Calculated properties

Crystal & Space group & System & Functional & Remark & Result \\
\hline
Mo(110) (clean surface) & - & surface Mo atom (bonded to 10 Mo, and to 2 C and Ni of the adsorbate; 0.2 Å above the adsorbate-free surface's top heavy atom; one of 3 alike) beside intact adsorbed NiCp2, coverage 0.89 × 10¹⁴ cm⁻² & r2SCAN+rVV10 & partly dissociated, with a bond stretched by over 18%; at best metastable, as a reacted form is lower & shortest bond length Mo-Mo 2.68 Å; longest bond length Mo-Mo 3.21 Å; shortest bond length Mo-C (to the adsorbate) 2.37 Å; longest bond length Mo-C (to the adsorbate) 2.38 Å; bond length Mo-Ni (to the adsorbate) 2.84 Å \\
amorphous HfO2 on amorphous InGaZn4O7 & - & Hf atom (bonded to 5 O at 1.98 to 2.11 Å; 3.2 Å from the defect's centre; 1.0 Å into the amorphous HfO2 from the interface) at an O vacancy with added 2 H (charge +2; 1.4 Å into the amorphous InGaZn4O7 from the interface) in a stack & HSE06 ΔSCF & atoms' shifts narrowly missed their lab check; one small model of the interface; includes a wider rearrangement of the stack; atoms move off their sites; the frozen core made Hf's shifts 21% too large in test molecules & core-level Hf 4f binding-energy shift (relative to the same atom without the defect) 0.07 eV \\
4H-SiC & - & Cl$_{C}$–C$_{Si}$ center, most stable geometry for each charge state & r²SCAN & not checked against measurements & lowest principal value of the elastic dipole (positive if it expands the crystal) (charge +2, Fermi level at the valence band top) -8.2 eV; middle principal value of the elastic dipole (positive if it expands the crystal) (charge +2, Fermi level at the valence band top) 1.7 eV; highest principal value of the elastic dipole (positive if it expands the crystal) (charge +2, Fermi level at the valence band top) 17.3 eV \\
SiH3Cl adsorbed on Ru/Si-terminated CsCl-type RuSi(110) precovered with 6.2 CO per nm² & - & 0.97 nm² cell & rev-vdW-DF2 & this method missed its lab check on clean surfaces; it may split as it lands & adsorption energy (negative if bound) -1.06 eV \\
diffusion of the pair of substitutional Si and a vacancy on Ni sites along the Σ9 (221)[1-10] symmetric tilt grain boundary in CsCl-type NiAl & - & - & r²SCAN & not checked against measurements; the defect's lowest form includes an antisite, and might come apart & segregation energy from the same defect in bulk NiAl (negative if bound) -1.78 eV \\
substitutional hydrogen on an oxygen site (H_O) in amorphous SnO$_{2}$ & - & E$_{F}$ = E$_{C}$, 12 sampled sites capable of trapping electrons & HISS & a learned potential made the glass; not checked against measurements & share of sites whose stable charge is +1 100 % \\
a Ge dangling bond (backed by two Si and one Ge) near the interface of SiO2 on relaxed Si0.25Ge0.75(001) & - & 1.4 Å into the Si0.25Ge0.75 from interface 1, total charge +1, reaction: Ge-H → bare Ge + H in a nearby bond & HSE06 & one path at one site in one model; this method missed its lab check & reverse barrier 0.55 eV \\
alpha-Al$_{2}$O$_{3}$ & R-3c, rhombohedral & V$_{Al}$–Hf$_{Al}$ center, charge +2, spin 2, about C1 symmetry, nucleus: Hf with 6 O at 1.93 to 2.22 Å, part of the defect, 4.4 Å from the atom with the most spin & HSE06 & the ground state is unsure & net spin on the atom (in its Voronoi cell) -0.003 electrons; net d spin on the atom (in its PAW sphere) -0.003 electrons \\
freestanding (101)-oriented tetragonal ZrO$_{2}$ (P42/nmc) thin film with a thickness of 6 cation layers & - & indexed on a 3.6 × 3.6 × 5.2 Å cell, with 2 H2O taken up on each face, doped with 1 Ge for Zr per 45 Å² cell, dopants in the second cation layer & r2SCAN on r2SCAN+rVV10 geometries & the same calculation in r2SCAN+rVV10 missed its lab check & segregation energy from the film's middle (negative if favorable) -0.268 eV per Ge \\
CH$_{3}$CHCHC(CH$_{3}$)O_ads → CH$_{3}$CCHC(CH$_{3}$)O_ads + H_ads on aluminum-terminated Ni$_{2}$Al$_{3}$(10-11) & - & - & harmonic transition-state theory on optB88-vdW//rev-vdW-DF2 & the same calculation in rev-vdW-DF2 missed its lab check on barriers & log10 of the forward rate constant in s⁻¹ (200 °C) -1.6; log10 of the forward rate constant in s⁻¹ (300 °C) 0.9; log10 of the forward rate constant in s⁻¹ (400 °C) 2.7; log10 of the backward rate constant in s⁻¹ (300 °C, per site at unit coverages) 3.1; log10 of the reaction probability per collision from the gas (300 °C) 0.0 \\
gaseous Hf(NMe2)3(OMe) & - & name: tris(dimethylamido)(methoxo)hafnium & binary-encounter-Bethe (BEB) theory on G0W0 levels//ωB97X-D3(BJ) & not checked against measurements & total electron-impact ionization cross section at 70 eV 36.6 Å²; total electron-impact ionization cross section at 100 eV 35.6 Å²; total electron-impact ionization cross section at 200 eV 28.2 Å²; total electron-impact ionization cross section at 500 eV 16.6 Å²; total electron-impact ionization cross section at 1000 eV 10.0 Å² \\
In-Ga-Zn oxide (amorphous, 2:3:1 metal atomic ratio) & - & O atom (neighbours Ga at 1.94 Å (which has 3 O), Zn at 1.99 Å (4 O), In at 2.12 Å (5 O), In at 2.38 Å (4 O); 2.15 Å from the defect) at an O vacancy holding one H (charge -1; as H on metal; the missing O was bonded to 2 In and 1 Ga; nearest metals In at 1.6 Å, Ga at 2.4 Å, In at 2.4 Å, Ga at 2.8 Å and Zn at 3.1 Å) & HSE06 ΔSCF on r2SCAN geometries & not checked against measurements; a learned potential made the glass; metals trap two of the electrons, and in HSE06 such forms are almost never as stable as charge +1; without the cell's charged background, about 0.2 eV higher per unit of positive charge & core-level O 1s binding-energy shift (relative to its element's mean in the defect-free film) 0.03 eV \\
diamond (C) & - & Mg$_{C}$–Ge$_{C}$ center, charge -1, spin 1/2, about Cs symmetry, nucleus: C with 4 C at 1.55 to 1.58 Å, 2.56 Å from the atom with the most spin, mean of 2 alike & DD-PBE0 on HSE06 geometries & - & isotropic ¹³C hyperfine coupling a 19.1 MHz; axial ¹³C hyperfine coupling b (A∥ = a + 2b) 1.39 MHz; net spin on the atom (in its Voronoi cell) 0.012 electrons \\
a-InGaO (In:Ga = 2:1) & - & O atom (bonded to 3 In and 1 Ga at 1.89 to 2.60 Å), defect-free, melt-quenched sample 5 & r2SCAN with semicore states & such values missed their lab check; a learned potential made the glass & quadrupole coupling C_Q of ¹⁷O 4.52 MHz \\
parallel-plate capacitor of wurtzite-type Al$_{0.67}$Sc$_{0.33}$N(0001) with both Pt(111) plates grounded & - & 8 cation planes thick, ordered alloy with zigzag chains of the rarer cation, fcc Pt strained to fit the film, abrupt single-domain model, with Ga in place of all the outermost cations at its top interface, polarized toward the top interface & HSE06 band edges on the r2SCAN+rVV10 line-up & this method missed its lab check & electron barrier (interface that the polarization points away from) 2.13 eV; electron barrier (interface that the polarization points toward) 2.63 eV; hole barrier (interface that the polarization points away from) 2.08 eV; hole barrier (interface that the polarization points toward) 1.58 eV \\
decomposition of WO$_{2}$Cl$_{2}$* to WO$_{2}$Cl* + Cl* over silicon-terminated tetragonal WSi$_{2}$(112) with preadsorbed oxygen (12.9 atoms/nm²) & - & 1.24 nm² surface supercell & harmonic transition-state theory on optB88-vdW//rev-vdW-DF2 & the same calculation in rev-vdW-DF2 missed its lab check on clean surfaces' barriers; the surface itself rearranges; the layer rearranges into a higher form than its reference, and a lower one may exist; may include a further rebuilding of the surface & log10 of the backward rate constant in s⁻¹ (300 °C, per site at unit coverages) -3.1 \\
Ni & Fm-3m, cubic & fully relaxed (001)[110] shear deformation & r²SCAN & - & true shear stress (at 1.4% shear strain) 2.08 GPa; true shear stress (at 3.5% shear strain) 5.11 GPa; true shear stress (at 7% shear strain) 9.70 GPa; true shear stress (at 10.5% shear strain) 13.5 GPa; true shear stress (at 14% shear strain) 16.3 GPa \\
wurtzite GaN & - & V$_{N}$–Be$_{Ga}$ center, most stable geometry for each charge state & DD-r2SCAN & not checked against measurements & relaxation volume (charge 0) -8.0 Å³; slope of the formation energy with tensile biaxial strain in the (001) plane (charge 0) 283 meV/%; slope of the formation energy with tensile strain under uniaxial stress along [100] (charge 0) 95 meV/% \\
h-BN & P6$_{3}$/mmc, hexagonal & H$_{i}$–N$_{B}$ center, at the measured lattice, charge 0, spin 1/2, about Cs symmetry, nucleus: N with 1 N at 1.40 Å and 2 B at 1.44 to 1.48 Å, 1.4 Å from the atom with the most spin, mean of 2 alike & PBEsol on HSE06 geometries & - & isotropic ¹⁴N hyperfine coupling a -2.26 MHz; axial ¹⁴N hyperfine coupling b (A∥ = a + 2b) 3.77 MHz; quadrupole coupling eQVzz/h of ¹⁴N 3.44 MHz; net spin on the atom (in its Voronoi cell) 0.071 electrons \\
ordered In$_{0.25}$Al$_{0.75}$P & P-43m, cubic & Ta$_{Al}$ center, ordered alloy & r2SCAN with HSE06 band edges & such peaks were too low in GaN & emission peak if radiative (hole capture at charge 0) 1.23 eV \\
clean silicon (100) surface with p(2×2) dimer buckling & - & band of the antisymmetric C-H stretch of CH3 bonded to N (the higher in wavenumber of 2 such; 9 modes per cell) at the reacting site after the step HfCp(NMe2)3 → Hf(C5H5)(NMe2)2* + NMe2*, 1.2 nm² supercell & r2SCAN+rVV10 & the product may have lower forms & harmonic wavenumber (intensity-weighted mean) 3052 cm-1; anharmonic wavenumber (Morse estimate) 2914 cm-1; harmonic wavenumber with D in place of H 2260 cm-1 \\
bare GaAs(110) & - & surface As atom (bonded to 2 Ga, and to O of the adsorbate; 0.2 Å above the adsorbate-free surface's top heavy atom) beside intact adsorbed RuO4, coverage 0.74 per nm² & r2SCAN ΔSCF on r2SCAN+rVV10 geometries & its lab check passed, but had no case like this; partly dissociated, with a bond stretched by over 18%; its calibration, in a metal, may not carry over; a bond of the surface opens & core-level As 3d5/2 binding energy (from the vacuum level of the adsorbate-free surface, calibrated to one measured line) 46.19 eV \\
In-Ga-Zn oxide (amorphous, 4:1:1 metal atomic ratio) & - & In atom (bonded to 5 O; 2.63 Å from the defect) at an O vacancy (charge +2; the missing O was bonded to 2 In and 1 Ga; nearest metals In at 2.5 Å, Ga at 2.6 Å, In at 2.6 Å, In at 3.2 Å and In at 3.5 Å) & r²SCAN & such values missed their lab check, which had only other elements; a learned potential made the glass & quadrupole coupling C_Q of ¹¹⁵In 219 MHz; field-gradient asymmetry η 0.89 \\
H-Ge(111) surface with each top Ge atom singly terminated & - & etch step (*Ge)GeH2Cl → *GeH + GeHCl(g) (GeHCl leaving), 1.25 nm² supercell & r2SCAN+rVV10 & its k-points omit Γ, so the gap may be too wide; the saddle covers only part of the step & calculated gap of the thin slab with its surface states (at the transition state) 1.47 eV \\